optB88-vdW//rev-vdW-DF2 gives Al(Me-amd)Cl2 adsorbed on Al-terminated NiAl(100) (Me-amd: N,N'-dimethylacetamidinate) (remark: the same calculation in rev-vdW-DF2 missed its lab check on binding energies) a harmonic free energy of adsorption at 10 Pa (200 °C) of -1.91 eV, a harmonic free energy of adsorption at 10 Pa (300 °C) of -1.55 eV and a harmonic free energy of adsorption at 10 Pa (400 °C) of -1.20 eV.
r2SCAN+rVV10//rev-vdW-DF2 predicts that AlBrI2 on aluminum-terminated D0₂₃-structured ZrAl3(110) (remark: the same calculation in rev-vdW-DF2 missed its lab check on binding energies; some starts fell apart, so it may be short-lived) has a harmonic free energy of adsorption at 10 Pa (200 °C) of -1.29 eV, a harmonic free energy of adsorption at 10 Pa (300 °C) of -1.02 eV and a harmonic free energy of adsorption at 10 Pa (400 °C) of -0.75 eV.
optB88-vdW//rev-vdW-DF2 predicts that Hhfac adsorbed on Al/Cu-terminated θ-CuAl2(101) (Hhfac: hexafluoroacetylacetone (enol)) (remark: the same calculation in rev-vdW-DF2 missed its lab check on binding energies) has a harmonic free energy of adsorption at 10 Pa (200 °C) of -0.63 eV, a harmonic free energy of adsorption at 10 Pa (300 °C) of -0.34 eV and a harmonic free energy of adsorption at 10 Pa (400 °C) of -0.05 eV.
rev-vdW-DF2 gives Al(Me-amd)I2 adsorbed on Al/Cu-terminated η2-CuAl(001) (axes b < c < a) (Me-amd: N,N'-dimethylacetamidinate) (remark: this method missed its lab check on binding energies) a harmonic free energy of adsorption at 10 Pa (200 °C) of -1.00 eV, a harmonic free energy of adsorption at 10 Pa (300 °C) of -0.64 eV and a harmonic free energy of adsorption at 10 Pa (400 °C) of -0.28 eV.
optB88-vdW//rev-vdW-DF2 predicts that CH3 adsorbed on Rh(100) (remark: the same calculation in rev-vdW-DF2 missed its lab check on binding energies) has a harmonic free energy of adsorption at 10 Pa (200 °C) of -0.93 eV, a harmonic free energy of adsorption at 10 Pa (300 °C) of -0.69 eV and a harmonic free energy of adsorption at 10 Pa (400 °C) of -0.46 eV.
r2SCAN+rVV10//rev-vdW-DF2 gives CH3CH(CH3)OH adsorbed on Ti5Si3(0001) exposing both Si and Ti atoms (remark: the same calculation in rev-vdW-DF2 missed its lab check on binding energies; run without spin, with rev-vdW-DF2's change with spin added; the program warned about an electronic state) a harmonic free energy of adsorption at 10 Pa (200 °C) of -0.08 eV, a harmonic free energy of adsorption at 10 Pa (300 °C) of 0.17 eV and a harmonic free energy of adsorption at 10 Pa (400 °C) of 0.41 eV.
optB88-vdW//rev-vdW-DF2 gives the CH3I adsorbate on a Sc/Si-terminated ScSi(010) slab (bulk axes c < a < b) (remark: the same calculation in rev-vdW-DF2 missed its lab check on binding energies) a harmonic free energy of adsorption at 10 Pa (200 °C) of 0.13 eV, a harmonic free energy of adsorption at 10 Pa (300 °C) of 0.34 eV and a harmonic free energy of adsorption at 10 Pa (400 °C) of 0.55 eV.
RPBE//rev-vdW-DF2 gives AlH2Cl adsorbed on RuAl(110) exposing both Al and Ru atoms (remark: the same calculation in rev-vdW-DF2 missed its lab check on binding energies) a harmonic free energy of adsorption at 10 Pa (200 °C) of -2.07 eV, a harmonic free energy of adsorption at 10 Pa (300 °C) of -1.82 eV and a harmonic free energy of adsorption at 10 Pa (400 °C) of -1.58 eV.
r2SCAN+rVV10//rev-vdW-DF2 gives Ir(MeCp)(chd) adsorbed on Ir(100) (chd: 1,3-cyclohexadiene) (remark: the same calculation in rev-vdW-DF2 missed its lab check on binding energies; an adsorbate's ring lies on the surface, and has nearly left its metal) a harmonic free energy of adsorption at 10 Pa (200 °C) of -3.68 eV, a harmonic free energy of adsorption at 10 Pa (300 °C) of -3.36 eV and a harmonic free energy of adsorption at 10 Pa (400 °C) of -3.04 eV.
r2SCAN+rVV10//rev-vdW-DF2 gives Al(Me-amd)(C2H5)2 adsorbed on Al-terminated Ni2Al3(10-11) (Me-amd: N,N'-dimethylacetamidinate) (remark: the same calculation in rev-vdW-DF2 missed its lab check on binding energies) a harmonic free energy of adsorption at 10 Pa (200 °C) of -0.67 eV, a harmonic free energy of adsorption at 10 Pa (300 °C) of -0.30 eV and a harmonic free energy of adsorption at 10 Pa (400 °C) of 0.07 eV.
rev-vdW-DF2 gives CH3NC(CH3)NCH2 adsorbed on CoSi2(110) exposing both Co and Si atoms (remark: this method missed its lab check on binding energies) a harmonic free energy of adsorption at 10 Pa (200 °C) of -1.81 eV, a harmonic free energy of adsorption at 10 Pa (300 °C) of -1.50 eV and a harmonic free energy of adsorption at 10 Pa (400 °C) of -1.20 eV.